Compound & Case & Functional & Remark & Surface deformation energy [eV] & E(adsorbate in adsorbed geometry) − E(relaxed free adsorbate) [eV] & Adsorbate-surface interaction energy relative to the deformed fragments [eV] & E_ads,nl (nonlocal dispersion part of the adsorption energy) [eV] \\
\hline
dicobalt hexacarbonyl tert-butylacetylene adsorbed on Ru(0001), with a quarter layer of O in hcp hollows (2×2) & undissociated, 0.57 molecules/nm² & r²SCAN+rVV10 & partly dissociated, with a bond stretched by over 18%; at best metastable, as a reacted form is lower in r2SCAN+rVV10; a bond of the surface opens & 3.44 & 7.57 & -14.83 & -1.69 \\